Simulation summary

formula & space group & functional & heat of formation [eV atom⁻¹] \\
\hline
Sc$_{3}$Te$_{4}$ & R$\bar{3}$m & r2SCAN+rVV10 & -1.35 \\